Calculated properties

Compound & Symmetry & Case & Theory & Remark & Result \\
\hline
Hf$_2$B$_3$ & Cmcm & F interstitial & r²SCAN & - & E$_{bind}$ (single F interstitial) 2.24 eV; ΔV on adding one F atom 9.5 Å3; change in total magnetization of the cell upon insertion of one F atom 0.00 Bohr magnetons \\
Hf$_7$Ru(P$_2$O$_7$)$_8$ & P1 & - & PBE0 & the magnetic order is undecided & total magnetic moment per atom 0.03 μ_B/atom \\
ZnMnO3 & R-3 & (01-12) surface & r²SCAN+rVV10 & - & semilocal ionisation potential IP = E$_{vac}$ − E$_V$ 6.46 eV; semi-local DFT electron affinity (EA) 4.37 eV \\
Ti5Sn2C3 & R-3m & - & r²SCAN & - & total magnetic moment per atom 0.00 μ_B/atom \\
Tl2TeO3 & P21/c & interstitial Cl & the study of a defect in DD-RSH-CAM (with r²SCAN+rVV10's lattice and size correction) & - & donor level below the CBM (DD-RSH-CAM) 1.93 eV; defect acceptor level above the VBM (DD-RSH-CAM) 1.71 eV; DD-RSH-CAM depth of the defect's deepest level from the nearer band edge 1.71 eV \\
barium zinc oxide & P3$_1$21 & neutral O monovacancy & r²SCAN & - & energy to create a vacancy of the most electronegative constituent 4.67 eV; change in total cell magnetization due to one vacancy 0.00 Bohr magnetons \\
CaMg$_2$Pt & Cmcm & - & r²SCAN+rVV10 & - & heat of formation -0.65 eV per atom \\
Pt$_2$Te & Pnma & - & r²SCAN & - & volume per atom 20.1 Å^3/atom \\
Y$_2$MgSe$_4$ spinel & - & (100) surface & r²SCAN & - & VBM depth below vacuum 5.80 eV \\
Ag5Hg4P8Cl5 & C2/m & (001) surface, atoms: as cut & r²SCAN+rVV10 & - & semilocal ionisation potential IP = E$_{vac}$ − E$_V$ 4.91 eV; semi-local DFT electron affinity (EA) 3.54 eV \\
HfSe$_2$S & P2$_1$/m & - & r²SCAN & - & heat of formation -1.26 eV per atom \\
Ru$_3$Si & P4/mmm & (102) surface, slab: large & the study of adsorption in BEEF-vdW (on RPBE's structures) & - & BEEF-vdW ensemble spread in ΔE$_{ads}$(H$_2$O) 0.17 eV; BEEF-vdW ensemble spread in ΔE$_{ads}$(NH$_3$) 0.17 eV; σ$_{BEEF}$-vdW(ΔE$_{ads}$(H$_2$O) − ΔE$_{ads}$(NH$_3$)) 0.05 eV \\
cesium ruthenate(VI) & Pnma & - & r²SCAN+rVV10 & - & maximum atomic magnetic moment μ$_{max}$ 0.79 Bohr magnetons; magnetic polarization J 0.00 T; E(lowest non-FM order) − E(FM) -3 meV per magnetic atom \\
LaYPd$_4$ & F$\bar{4}$3m & - & r²SCAN & - & modulus of elasticity in shear 36 GPa; Young's modulus 99 GPa \\
Cs$_2$CaSe$_2$ & Ibam & - & the study of doping limits (r²SCAN+rVV10, against HSE06's band edges) & - & E$_C$ − E$_F$ at the n-type doping limit -0.23 eV; p-type doping limit above the VBM 0.15 eV; doping limit (lesser of n-type and p-type) -0.23 eV \\
HgCd3S4 & P-43m & - & r²SCAN+rVV10 & - & computed minimum vertical gap between the valence and conduction bands 1.03 eV \\